Simulation summary

Task: estimate the r2SCAN result for monoclinic YHf$_{3}$N$_{4}$ in No. 12.
Answer: shear modulus 169 GPa and Young's modulus 413 GPa

Q: What does r²SCAN+rVV10 give for Mg2GaSbN4 in Pmn21?
A: The shear modulus is 74 GPa and the Young's modulus is 189 GPa.

Q: What does r²SCAN+rVV10 give for Au2BiSb3 in R-3?
A: The shear modulus is 28 GPa and the Young's modulus is 76 GPa.

Task: estimate the r2SCAN result for monoclinic C$_{4}$H$_{4}$N$_{8}$ in No. 14.
Answer: shear modulus 7 GPa and Young's modulus 17 GPa

Task: estimate the r2SCAN result for orthorhombic LaSc$_{2}$O$_{4}$ in No. 63.
Answer: shear modulus 88 GPa and Young's modulus 225 GPa

Task: estimate the r2SCAN result for tetragonal Sr$_{2}$Zn$_{5}$Ga$_{3}$ in No. 99.
Answer: shear modulus 36 GPa and Young's modulus 89 GPa

Q: What does r²SCAN+rVV10 give for Ca3AgAl3Ge2 in P-62m?
A: The shear modulus is 54 GPa and the Young's modulus is 127 GPa.

Q: What does r²SCAN+rVV10 give for tetragonal Ca$_{2}$SeS in No. 115?
A: The shear modulus is 6 GPa and the Young's modulus is 17 GPa.

Q: What does r2SCAN give for tetragonal MnCoGe$_{4}$ in No. 87?
A: The shear modulus is 60 GPa and the Young's modulus is 150 GPa.

Task: estimate the r2SCAN result for cubic MnSc$_{2}$Se$_{4}$ in No. 227.
Answer: shear modulus 24 GPa and Young's modulus 63 GPa

Q: What does LDA give for YbB12 in Fm-3m?
A: The shear modulus is 198 GPa and the Young's modulus is 459 GPa.

Task: estimate the r²SCAN+rVV10 result for monoclinic Bi$_{7}$RhSb$_{24}$Se$_{48}$ in No. 8.
Answer: shear modulus 9 GPa and Young's modulus 26 GPa

Q: What does r2SCAN give for rhombohedral Pt$_{9}$Ag$_{17}$As in No. 160?
A: The shear modulus is 40 GPa and the Young's modulus is 109 GPa.

Task: estimate the PBEsol result for tetragonal Nb$_{5}$Te$_{4}$ in No. 87.
Answer: shear modulus 49 GPa and Young's modulus 126 GPa

Task: estimate the r2SCAN result for ErTaO4 in C2/c.
Answer: shear modulus 80 GPa and Young's modulus 209 GPa

Task: estimate the r2SCAN result for orthorhombic Mn$_{5}$Co$_{6}$Ge in No. 71.
Answer: shear modulus 121 GPa and Young's modulus 305 GPa

Q: What does r2SCAN give for rhombohedral Gd$_{3}$Y$_{5}$O$_{12}$ in No. 148?
A: The shear modulus is 63 GPa and the Young's modulus is 165 GPa.

Q: What does r2SCAN give for Zn2OS in I-42d?
A: The shear modulus is 39 GPa and the Young's modulus is 104 GPa.

Q: What does r2SCAN give for tetragonal HfCoAs in No. 129?
A: The shear modulus is 90 GPa and the Young's modulus is 232 GPa.

Q: What does r2SCAN give for LiSc2O in R-3m?
A: The shear modulus is 36 GPa and the Young's modulus is 89 GPa.

Q: What does r2SCAN give for GdGaF6 in R-3?
A: The shear modulus is 21 GPa and the Young's modulus is 38 GPa.

Task: estimate the r2SCAN result for orthorhombic Mg$_{2}$CdZn$_{2}$S$_{5}$ in No. 36.
Answer: shear modulus 24 GPa and Young's modulus 65 GPa

Task: estimate the r2SCAN result for trigonal Tl$_{3}$Te$_{2}$ in No. 164.
Answer: shear modulus 6 GPa and Young's modulus 17 GPa

Q: What does r²SCAN+U give for triclinic Cs$_{2}$Cu$_{3}$NiF$_{10}$ in No. 2?
A: The shear modulus is 17 GPa and the Young's modulus is 46 GPa.

Q: What does r²SCAN+rVV10 give for tetragonal Sr$_{5}$Si$_{2}$P in No. 140?
A: The shear modulus is 27 GPa and the Young's modulus is 65 GPa.

Q: What does r2SCAN give for monoclinic K$_{2}$Mg$_{2}$O$_{3}$ in No. 14?
A: The shear modulus is 38 GPa and the Young's modulus is 97 GPa.

Task: estimate the r2SCAN result for orthorhombic SnIrO$_{4}$ in No. 65.
Answer: shear modulus 91 GPa and Young's modulus 242 GPa

Task: estimate the r2SCAN result for weberite-type La$_{3}$TaO$_{7}$.
Answer: shear modulus 72 GPa and Young's modulus 183 GPa

Q: What does r²SCAN+rVV10 give for orthorhombic LaY$_{3}$Sb$_{4}$ in No. 65?
A: The shear modulus is 38 GPa and the Young's modulus is 96 GPa.

Task: estimate the r2SCAN result for skutterudite Sn$_{3}$Ir$_{2}$S$_{3}$.
Answer: shear modulus 67 GPa and Young's modulus 168 GPa

Q: What does r²SCAN+U+rVV10 give for AgVI3 in C2/m?
A: The shear modulus is 8 GPa and the Young's modulus is 22 GPa.

Q: What does r2SCAN give for triclinic TaCuGe$_{24}$Si$_{32}$P$_{6}$ in No. 1?
A: The shear modulus is 55 GPa and the Young's modulus is 135 GPa.